We ran binary-encounter-Bethe (BEB) theory on G0W0 levels//ωB97X-D3(BJ) on gaseous FeF(CO)3 (name: tricarbonylfluoroiron) (remark: not checked against measurements; a ground state's spin is unsure) and found that its Maxwellian electron-impact ionization rate coefficient at T_e = 2 eV is 3.3e-16 m³/s, its Maxwellian electron-impact ionization rate coefficient at T_e = 3 eV is 2.2e-15 m³/s, its Maxwellian electron-impact ionization rate coefficient at T_e = 5 eV is 1.4e-14 m³/s and its Maxwellian electron-impact ionization rate coefficient at T_e = 10 eV is 7.7e-14 m³/s.
When gaseous SnH2(thf) (name: dihydrido(tetrahydrofuran)tin) is calculated with binary-encounter-Bethe (BEB) theory on G0W0 levels//ωB97X-D3(BJ) (remark: not checked against measurements), the Maxwellian electron-impact ionization rate coefficient at T_e = 2 eV is 1.2e-15 m³/s, the Maxwellian electron-impact ionization rate coefficient at T_e = 3 eV is 6.8e-15 m³/s, the Maxwellian electron-impact ionization rate coefficient at T_e = 5 eV is 3.4e-14 m³/s and the Maxwellian electron-impact ionization rate coefficient at T_e = 10 eV is 1.5e-13 m³/s.
When gaseous Zn(MeCp)2 (name: bis(methylcyclopentadienyl)zinc) is calculated with binary-encounter-Bethe (BEB) theory on G0W0 levels//ωB97X-D3(BJ) (remark: not checked against measurements), the Maxwellian electron-impact ionization rate coefficient at T_e = 2 eV is 1.6e-15 m³/s, the Maxwellian electron-impact ionization rate coefficient at T_e = 3 eV is 9.8e-15 m³/s, the Maxwellian electron-impact ionization rate coefficient at T_e = 5 eV is 5.2e-14 m³/s and the Maxwellian electron-impact ionization rate coefficient at T_e = 10 eV is 2.4e-13 m³/s.
When gaseous TaFCl2 (name: dichlorofluorotantalum) is calculated with binary-encounter-Bethe (BEB) theory on G0W0 levels//ωB97X-D3(BJ) (remark: not checked against measurements; a ground state's spin is unsure; spin-contaminated), the Maxwellian electron-impact ionization rate coefficient at T_e = 2 eV is 6.8e-16 m³/s, the Maxwellian electron-impact ionization rate coefficient at T_e = 3 eV is 4e-15 m³/s, the Maxwellian electron-impact ionization rate coefficient at T_e = 5 eV is 2.1e-14 m³/s and the Maxwellian electron-impact ionization rate coefficient at T_e = 10 eV is 9.6e-14 m³/s.
We ran binary-encounter-Bethe (BEB) theory on G0W0 levels//ωB97X-D3(BJ) on gaseous Ta(NEt2) (name: (diethylamido)tantalum) (remark: not checked against measurements) and found that its Maxwellian electron-impact ionization rate coefficient at T_e = 2 eV is 3.2e-15 m³/s, its Maxwellian electron-impact ionization rate coefficient at T_e = 3 eV is 1.4e-14 m³/s, its Maxwellian electron-impact ionization rate coefficient at T_e = 5 eV is 5.5e-14 m³/s and its Maxwellian electron-impact ionization rate coefficient at T_e = 10 eV is 2e-13 m³/s.
When gaseous In(CH2Ph)Cl2 (name: (benzyl)dichloroindium) is calculated with binary-encounter-Bethe (BEB) theory on G0W0 levels//ωB97X-D3(BJ) (remark: not checked against measurements), the Maxwellian electron-impact ionization rate coefficient at T_e = 2 eV is 7.8e-16 m³/s, the Maxwellian electron-impact ionization rate coefficient at T_e = 3 eV is 6.2e-15 m³/s, the Maxwellian electron-impact ionization rate coefficient at T_e = 5 eV is 3.9e-14 m³/s and the Maxwellian electron-impact ionization rate coefficient at T_e = 10 eV is 2e-13 m³/s.
We ran binary-encounter-Bethe (BEB) theory on G0W0 levels//ωB97X-D3(BJ) on gaseous AlMe2(nPr) (name: dimethyl(propyl)aluminium) (remark: not checked against measurements) and found that its Maxwellian electron-impact ionization rate coefficient at T_e = 2 eV is 4.6e-16 m³/s, its Maxwellian electron-impact ionization rate coefficient at T_e = 3 eV is 3.9e-15 m³/s, its Maxwellian electron-impact ionization rate coefficient at T_e = 5 eV is 2.6e-14 m³/s and its Maxwellian electron-impact ionization rate coefficient at T_e = 10 eV is 1.4e-13 m³/s.
When gaseous VF4 (name: vanadium tetrafluoride) is calculated with binary-encounter-Bethe (BEB) theory on G0W0 levels//ωB97X-D3(BJ) (remark: not checked against measurements; a structure keeps a stray imaginary mode), the Maxwellian electron-impact ionization rate coefficient at T_e = 2 eV is 2.2e-17 m³/s, the Maxwellian electron-impact ionization rate coefficient at T_e = 3 eV is 3.5e-16 m³/s, the Maxwellian electron-impact ionization rate coefficient at T_e = 5 eV is 4e-15 m³/s and the Maxwellian electron-impact ionization rate coefficient at T_e = 10 eV is 3.2e-14 m³/s.
We ran binary-encounter-Bethe (BEB) theory on G0W0 levels//ωB97X-D3(BJ) on gaseous BCl2(OSiH3) (name: dichloro(siloxy)borane) (remark: not checked against measurements) and found that its Maxwellian electron-impact ionization rate coefficient at T_e = 2 eV is 1.8e-16 m³/s, its Maxwellian electron-impact ionization rate coefficient at T_e = 3 eV is 1.9e-15 m³/s, its Maxwellian electron-impact ionization rate coefficient at T_e = 5 eV is 1.5e-14 m³/s and its Maxwellian electron-impact ionization rate coefficient at T_e = 10 eV is 9e-14 m³/s.
When gaseous SiH2(SMe) (name: dihydrido(methanethiolato)silicon) is calculated with binary-encounter-Bethe (BEB) theory on G0W0 levels//ωB97X-D3(BJ) (remark: not checked against measurements), the Maxwellian electron-impact ionization rate coefficient at T_e = 2 eV is 5.9e-16 m³/s, the Maxwellian electron-impact ionization rate coefficient at T_e = 3 eV is 3.8e-15 m³/s, the Maxwellian electron-impact ionization rate coefficient at T_e = 5 eV is 2.1e-14 m³/s and the Maxwellian electron-impact ionization rate coefficient at T_e = 10 eV is 9.6e-14 m³/s.
When gaseous GeH3Et (name: ethylgermane) is calculated with binary-encounter-Bethe (BEB) theory on G0W0 levels//ωB97X-D3(BJ) (remark: not checked against measurements), the Maxwellian electron-impact ionization rate coefficient at T_e = 2 eV is 2.1e-16 m³/s, the Maxwellian electron-impact ionization rate coefficient at T_e = 3 eV is 2e-15 m³/s, the Maxwellian electron-impact ionization rate coefficient at T_e = 5 eV is 1.4e-14 m³/s and the Maxwellian electron-impact ionization rate coefficient at T_e = 10 eV is 7.8e-14 m³/s.
We ran binary-encounter-Bethe (BEB) theory on Hartree-Fock orbitals with an ωB97M-V threshold on gaseous YCl2(NHtBu) (name: (tert-butylamido)dichloroyttrium) (remark: not checked against measurements) and found that its Maxwellian electron-impact ionization rate coefficient at T_e = 2 eV is 4.9e-16 m³/s, its Maxwellian electron-impact ionization rate coefficient at T_e = 3 eV is 4.2e-15 m³/s, its Maxwellian electron-impact ionization rate coefficient at T_e = 5 eV is 2.9e-14 m³/s and its Maxwellian electron-impact ionization rate coefficient at T_e = 10 eV is 1.5e-13 m³/s.
When gaseous HfCl2(OMe)2 (name: dichlorodimethoxohafnium) is calculated with binary-encounter-Bethe (BEB) theory on G0W0 levels//ωB97X-D3(BJ) (remark: not checked against measurements), the Maxwellian electron-impact ionization rate coefficient at T_e = 2 eV is 3.6e-16 m³/s, the Maxwellian electron-impact ionization rate coefficient at T_e = 3 eV is 3.5e-15 m³/s, the Maxwellian electron-impact ionization rate coefficient at T_e = 5 eV is 2.5e-14 m³/s and the Maxwellian electron-impact ionization rate coefficient at T_e = 10 eV is 1.4e-13 m³/s.
We ran binary-encounter-Bethe (BEB) theory on G0W0 levels//ωB97X-D3(BJ) on gaseous [InI3]2 (name: indium triiodide dimer) (remark: not checked against measurements) and found that its Maxwellian electron-impact ionization rate coefficient at T_e = 2 eV is 2.1e-15 m³/s, its Maxwellian electron-impact ionization rate coefficient at T_e = 3 eV is 1.5e-14 m³/s, its Maxwellian electron-impact ionization rate coefficient at T_e = 5 eV is 8.4e-14 m³/s and its Maxwellian electron-impact ionization rate coefficient at T_e = 10 eV is 3.6e-13 m³/s.
We ran binary-encounter-Bethe (BEB) theory on G0W0 levels//ωB97X-D3(BJ) on gaseous AlHEt2 (name: diethylhydridoaluminium) (remark: not checked against measurements) and found that its Maxwellian electron-impact ionization rate coefficient at T_e = 2 eV is 4.1e-16 m³/s, its Maxwellian electron-impact ionization rate coefficient at T_e = 3 eV is 3.4e-15 m³/s, its Maxwellian electron-impact ionization rate coefficient at T_e = 5 eV is 2.3e-14 m³/s and its Maxwellian electron-impact ionization rate coefficient at T_e = 10 eV is 1.2e-13 m³/s.
When gaseous AlMe2F (name: fluorodimethylaluminium) is calculated with binary-encounter-Bethe (BEB) theory on G0W0 levels//ωB97X-D3(BJ) (remark: not checked against measurements), the Maxwellian electron-impact ionization rate coefficient at T_e = 2 eV is 1.4e-16 m³/s, the Maxwellian electron-impact ionization rate coefficient at T_e = 3 eV is 1.4e-15 m³/s, the Maxwellian electron-impact ionization rate coefficient at T_e = 5 eV is 1.1e-14 m³/s and the Maxwellian electron-impact ionization rate coefficient at T_e = 10 eV is 6.4e-14 m³/s.
We ran binary-encounter-Bethe (BEB) theory on Hartree-Fock orbitals with an ωB97M-V threshold on gaseous Pt(CO)2(PMe3) (name: dicarbonyl(trimethylphosphine)platinum) (remark: not checked against measurements) and found that its Maxwellian electron-impact ionization rate coefficient at T_e = 2 eV is 8e-16 m³/s, its Maxwellian electron-impact ionization rate coefficient at T_e = 3 eV is 5.2e-15 m³/s, its Maxwellian electron-impact ionization rate coefficient at T_e = 5 eV is 3e-14 m³/s and its Maxwellian electron-impact ionization rate coefficient at T_e = 10 eV is 1.5e-13 m³/s.
We ran binary-encounter-Bethe (BEB) theory on G0W0 levels//ωB97X-D3(BJ) on gaseous AlMe2(OH) (name: hydroxodimethylaluminium) (remark: not checked against measurements) and found that its Maxwellian electron-impact ionization rate coefficient at T_e = 2 eV is 2.1e-16 m³/s, its Maxwellian electron-impact ionization rate coefficient at T_e = 3 eV is 2e-15 m³/s, its Maxwellian electron-impact ionization rate coefficient at T_e = 5 eV is 1.4e-14 m³/s and its Maxwellian electron-impact ionization rate coefficient at T_e = 10 eV is 7.8e-14 m³/s.
We ran binary-encounter-Bethe (BEB) theory on G0W0 levels//ωB97X-D3(BJ) on gaseous FeCpCl (name: chloro(cyclopentadienyl)iron) (remark: not checked against measurements) and found that its Maxwellian electron-impact ionization rate coefficient at T_e = 2 eV is 5.7e-16 m³/s, its Maxwellian electron-impact ionization rate coefficient at T_e = 3 eV is 4.2e-15 m³/s, its Maxwellian electron-impact ionization rate coefficient at T_e = 5 eV is 2.6e-14 m³/s and its Maxwellian electron-impact ionization rate coefficient at T_e = 10 eV is 1.3e-13 m³/s.
When gaseous MoF5(SH) (name: pentafluoro(sulfanyl)molybdenum) is calculated with binary-encounter-Bethe (BEB) theory on G0W0 levels//ωB97X-D3(BJ) (remark: not checked against measurements), the Maxwellian electron-impact ionization rate coefficient at T_e = 2 eV is 1e-16 m³/s, the Maxwellian electron-impact ionization rate coefficient at T_e = 3 eV is 1.2e-15 m³/s, the Maxwellian electron-impact ionization rate coefficient at T_e = 5 eV is 1e-14 m³/s and the Maxwellian electron-impact ionization rate coefficient at T_e = 10 eV is 6.8e-14 m³/s.
When gaseous IrClBr (name: bromochloroiridium) is calculated with binary-encounter-Bethe (BEB) theory on G0W0 levels//ωB97X-D3(BJ) (remark: not checked against measurements), the Maxwellian electron-impact ionization rate coefficient at T_e = 2 eV is 3.8e-16 m³/s, the Maxwellian electron-impact ionization rate coefficient at T_e = 3 eV is 3.2e-15 m³/s, the Maxwellian electron-impact ionization rate coefficient at T_e = 5 eV is 2.1e-14 m³/s and the Maxwellian electron-impact ionization rate coefficient at T_e = 10 eV is 1e-13 m³/s.
When gaseous MnMe2 (name: dimethylmanganese) is calculated with binary-encounter-Bethe (BEB) theory on G0W0 levels//ωB97X-D3(BJ) (remark: not checked against measurements), the Maxwellian electron-impact ionization rate coefficient at T_e = 2 eV is 4e-16 m³/s, the Maxwellian electron-impact ionization rate coefficient at T_e = 3 eV is 2.8e-15 m³/s, the Maxwellian electron-impact ionization rate coefficient at T_e = 5 eV is 1.7e-14 m³/s and the Maxwellian electron-impact ionization rate coefficient at T_e = 10 eV is 7.9e-14 m³/s.
When gaseous Hf(NH2)2(NMe2) (name: diamido(dimethylamido)hafnium) is calculated with binary-encounter-Bethe (BEB) theory on G0W0 levels//ωB97X-D3(BJ) (remark: not checked against measurements), the Maxwellian electron-impact ionization rate coefficient at T_e = 2 eV is 2.2e-15 m³/s, the Maxwellian electron-impact ionization rate coefficient at T_e = 3 eV is 1e-14 m³/s, the Maxwellian electron-impact ionization rate coefficient at T_e = 5 eV is 4.3e-14 m³/s and the Maxwellian electron-impact ionization rate coefficient at T_e = 10 eV is 1.7e-13 m³/s.
When gaseous AuMe(CNMe) (name: methyl(methyl isocyanide)gold) is calculated with binary-encounter-Bethe (BEB) theory on G0W0 levels//ωB97X-D3(BJ) (remark: not checked against measurements), the Maxwellian electron-impact ionization rate coefficient at T_e = 2 eV is 7.3e-16 m³/s, the Maxwellian electron-impact ionization rate coefficient at T_e = 3 eV is 5e-15 m³/s, the Maxwellian electron-impact ionization rate coefficient at T_e = 5 eV is 2.9e-14 m³/s and the Maxwellian electron-impact ionization rate coefficient at T_e = 10 eV is 1.3e-13 m³/s.
We ran binary-encounter-Bethe (BEB) theory on G0W0 levels//ωB97X-D3(BJ) on gaseous Pt(CO)3(CNMe) (name: tricarbonyl(methyl isocyanide)platinum) (remark: not checked against measurements) and found that its Maxwellian electron-impact ionization rate coefficient at T_e = 2 eV is 9.6e-16 m³/s, its Maxwellian electron-impact ionization rate coefficient at T_e = 3 eV is 5.9e-15 m³/s, its Maxwellian electron-impact ionization rate coefficient at T_e = 5 eV is 3.2e-14 m³/s and its Maxwellian electron-impact ionization rate coefficient at T_e = 10 eV is 1.6e-13 m³/s.
We ran binary-encounter-Bethe (BEB) theory on G0W0 levels//ωB97X-D3(BJ) on gaseous V(NCO)4 (name: tetrakis(isocyanato)vanadium) (remark: not checked against measurements) and found that its Maxwellian electron-impact ionization rate coefficient at T_e = 2 eV is 2.6e-16 m³/s, its Maxwellian electron-impact ionization rate coefficient at T_e = 3 eV is 2.6e-15 m³/s, its Maxwellian electron-impact ionization rate coefficient at T_e = 5 eV is 2e-14 m³/s and its Maxwellian electron-impact ionization rate coefficient at T_e = 10 eV is 1.2e-13 m³/s.
When gaseous InH2(NHMe) (name: dihydrido(methylamido)indium) is calculated with binary-encounter-Bethe (BEB) theory on G0W0 levels//ωB97X-D3(BJ) (remark: not checked against measurements), the Maxwellian electron-impact ionization rate coefficient at T_e = 2 eV is 4.2e-16 m³/s, the Maxwellian electron-impact ionization rate coefficient at T_e = 3 eV is 2.9e-15 m³/s, the Maxwellian electron-impact ionization rate coefficient at T_e = 5 eV is 1.7e-14 m³/s and the Maxwellian electron-impact ionization rate coefficient at T_e = 10 eV is 8.1e-14 m³/s.
When gaseous Nb(O)Me2 (name: dimethyloxoniobium) is calculated with binary-encounter-Bethe (BEB) theory on G0W0 levels//ωB97X-D3(BJ) (remark: not checked against measurements), the Maxwellian electron-impact ionization rate coefficient at T_e = 2 eV is 5.5e-16 m³/s, the Maxwellian electron-impact ionization rate coefficient at T_e = 3 eV is 3.7e-15 m³/s, the Maxwellian electron-impact ionization rate coefficient at T_e = 5 eV is 2.2e-14 m³/s and the Maxwellian electron-impact ionization rate coefficient at T_e = 10 eV is 1e-13 m³/s.
When gaseous SiMe(OH)3 (name: trihydroxy(methyl)silane) is calculated with binary-encounter-Bethe (BEB) theory on G0W0 levels//ωB97X-D3(BJ) (remark: not checked against measurements), the Maxwellian electron-impact ionization rate coefficient at T_e = 2 eV is 1.2e-16 m³/s, the Maxwellian electron-impact ionization rate coefficient at T_e = 3 eV is 1.3e-15 m³/s, the Maxwellian electron-impact ionization rate coefficient at T_e = 5 eV is 1.1e-14 m³/s and the Maxwellian electron-impact ionization rate coefficient at T_e = 10 eV is 6.8e-14 m³/s.
We ran binary-encounter-Bethe (BEB) theory on G0W0 levels//ωB97X-D3(BJ) on gaseous SbO2 (name: antimony dioxide) (remark: not checked against measurements) and found that its Maxwellian electron-impact ionization rate coefficient at T_e = 2 eV is 1.5e-16 m³/s, its Maxwellian electron-impact ionization rate coefficient at T_e = 3 eV is 1.4e-15 m³/s, its Maxwellian electron-impact ionization rate coefficient at T_e = 5 eV is 9.4e-15 m³/s and its Maxwellian electron-impact ionization rate coefficient at T_e = 10 eV is 5e-14 m³/s.
When gaseous AlEt3 (name: triethylaluminium) is calculated with binary-encounter-Bethe (BEB) theory on G0W0 levels//ωB97X-D3(BJ) (remark: not checked against measurements), the Maxwellian electron-impact ionization rate coefficient at T_e = 2 eV is 5.8e-16 m³/s, the Maxwellian electron-impact ionization rate coefficient at T_e = 3 eV is 4.7e-15 m³/s, the Maxwellian electron-impact ionization rate coefficient at T_e = 5 eV is 3.1e-14 m³/s and the Maxwellian electron-impact ionization rate coefficient at T_e = 10 eV is 1.6e-13 m³/s.
When gaseous RuHF3 (name: trifluorohydridoruthenium) is calculated with binary-encounter-Bethe (BEB) theory on G0W0 levels//ωB97X-D3(BJ) (remark: not checked against measurements; a ground state's spin is unsure), the Maxwellian electron-impact ionization rate coefficient at T_e = 2 eV is 8.6e-17 m³/s, the Maxwellian electron-impact ionization rate coefficient at T_e = 3 eV is 9e-16 m³/s, the Maxwellian electron-impact ionization rate coefficient at T_e = 5 eV is 7.4e-15 m³/s and the Maxwellian electron-impact ionization rate coefficient at T_e = 10 eV is 4.7e-14 m³/s.